Simulation summary

Task: estimate the PBE0-D3(BJ)//ωB97X-D3(BJ) result for gaseous TiCl(OH)⁻ (doublet, anion of: chloro(hydroxo)titanium).
Answer: electronic energy of the S = 3/2 state relative to the S = 1/2 state 0.04 eV

Q: What does PBE0-D3(BJ)//ωB97X-D3(BJ) give for gaseous Co(allyl)(CO)⁺ (doublet, cation of: (allyl)(carbonyl)cobalt)?
A: The electronic energy of the S = 3/2 state relative to the S = 1/2 state is 0.29 eV.

Task: estimate the ωB97M-V//ωB97X-D3(BJ) result for gaseous RhBr(CO)⁺ (doublet, cation of: bromo(carbonyl)rhodium).
Answer: electronic energy of the S = 3/2 state relative to the S = 1/2 state 0.29 eV

Q: What does ωB97M-V//ωB97X-D3(BJ) give for gaseous Fe(CO)3(NH3)⁻ (doublet, anion of: amminetricarbonyliron) (remark: spin-contaminated)?
A: The electronic energy of the S = 3/2 state relative to the S = 1/2 state is 0.32 eV.

Task: estimate the r2SCAN-D4//ωB97X-D3(BJ) result for gaseous RhCl(CO)⁺ (doublet, cation of: carbonylchlororhodium) (remark: an electronic state is unsure).
Answer: electronic energy of the S = 3/2 state relative to the S = 1/2 state 0.42 eV

Q: What does PBE0-D3(BJ)//ωB97X-D3(BJ) give for gaseous RuOBr2⁻ (doublet, anion of: dibromooxoruthenium)?
A: The electronic energy of the S = 3/2 state relative to the S = 1/2 state is 0.19 eV.

Task: estimate the r2SCAN-D4//ωB97X-D3(BJ) result for gaseous TaMeCl2⁻ (doublet, anion of: dichloro(methyl)tantalum) (remark: a ground state's spin is unsure).
Answer: electronic energy of the S = 3/2 state relative to the S = 1/2 state -0.04 eV

Task: estimate the PBE0-D3(BJ)//ωB97X-D3(BJ) result for gaseous CrCl4⁺ (doublet, cation of: chromium tetrachloride).
Answer: electronic energy of the S = 3/2 state relative to the S = 1/2 state 0.64 eV

Q: What does ωB97M-V//ωB97X-D3(BJ) give for gaseous CrOBr2⁺ (doublet, cation of: dibromooxochromium) (remark: spin-contaminated)?
A: The electronic energy of the S = 3/2 state relative to the S = 1/2 state is 0.17 eV.

Task: estimate the PBE0-D3(BJ)//ωB97X-D3(BJ) result for gaseous MoOCl(NEtMe)⁻ (doublet, anion of: chloro(ethylmethylamido)oxomolybdenum).
Answer: electronic energy of the S = 3/2 state relative to the S = 1/2 state 0.07 eV

Task: estimate the B2GP-PLYP-D3(BJ)//ωB97X-D3(BJ) result for gaseous PtOCl (name: chlorooxoplatinum) (remark: a ground state's spin is unsure).
Answer: electronic energy of the S = 3/2 state relative to the S = 1/2 state 0.04 eV

Task: estimate the ωB97M-V//ωB97X-D3(BJ) result for gaseous PdF4⁺ (doublet, in loosely held pieces, cation of: palladium tetrafluoride) (remark: a ground state's spin is unsure).
Answer: electronic energy of the S = 3/2 state relative to the S = 1/2 state 0.26 eV

Task: estimate the ωB97M-V//ωB97X-D3(BJ) result for gaseous W(CO)2⁻ (doublet, anion of: dicarbonyltungsten) (remark: spin-contaminated).
Answer: electronic energy of the S = 3/2 state relative to the S = 1/2 state 0.32 eV

Q: What does ωB97M-V//ωB97X-D3(BJ) give for gaseous PtOCl2⁻ (doublet, anion of: dichlorooxoplatinum)?
A: The electronic energy of the S = 3/2 state relative to the S = 1/2 state is 0.20 eV.

Q: What does r2SCAN-D4//ωB97X-D3(BJ) give for gaseous TaMe3⁻ (doublet, anion of: trimethyltantalum) (remark: a ground state's spin is unsure)?
A: The electronic energy of the S = 3/2 state relative to the S = 1/2 state is -0.03 eV.

Q: What does PBE0-D3(BJ)//ωB97X-D3(BJ) give for gaseous MoCp(CO)(NO)⁺ (doublet, cation of: carbonyl(cyclopentadienyl)(nitrosyl)molybdenum)?
A: The electronic energy of the S = 3/2 state relative to the S = 1/2 state is 0.52 eV.